We ran r²SCAN on AuTaF6 (R-3) (remark: elastically unstable) and found that its C11 is 18.3 GPa, its C12 is 10.8 GPa, its C13 is 15.6 GPa, its C33 is 40.4 GPa, its C44 is -0.5 GPa and its C14 is -0.2 GPa.
We ran r²SCAN on MgCu3K2F12 (R-3m) and found that its zz component of the K electric-field-gradient tensor in its principal axis system is -0.11 ×10²¹ V/m², its EFG asymmetry parameter η at the K site is 0.90, its magnitude of the K quadrupole coupling constant is 0.155 MHz, its max. NQR freq. (K) is 0.087 MHz, its zz component of the Cu electric-field-gradient tensor in its principal axis system is -9.23 ×10²¹ V/m² and its EFG asymmetry parameter η at the Cu site is 0.20.
We ran r²SCAN on Sc2ZrRu5B2 (P4/mbm) and found that its Sc 3d PDOS at EF (states/eV/Sc atom) is 0.34, its Zr 4d PDOS at EF (states/eV/Zr atom) is 0.34, its Ru 4d PDOS at EF (states/eV/Ru atom) is 0.83 and its B 2p PDOS at EF (states/eV/B atom) is 0.19.
We ran r²SCAN on W3U2Si4 (P21/c) and found that its magnitude of the spin contribution to the uranium magnetic moment in the presence of SOC is 1.70 μB and its total spin magnetization with SOC is 4.00 μB per formula unit.